DFT results

| Formula | Symmetry | System | Functional | Result |
|---|---|---|---|---|
| monoclinic CuAuRb2Se2 | C2/m, monoclinic | +2% uniaxial strain along [100], other dimensions held | DFT-r2SCAN | lowest optical phonon at the zone centre (negative if imaginary) 28.08 cm⁻¹; mean electronic relative permittivity 4.373; long-wavelength refractive index (mean over directions) 2.091 |
| monoclinic SnHgLi2SeTe3 | Cm, monoclinic | +0.8% uniaxial strain along [010] | DD-r2SCANH | calculated smallest direct gap 1.420 eV |
| orthorhombic Y4Se3S3 | Pmc2_1, orthorhombic | - | DFT-HSE06 | calculated smallest direct gap 1.503 eV |
| BeMgCd2Te4 | P-42m | - | DD-RSH-CAM | calculated band gap 2.58 eV |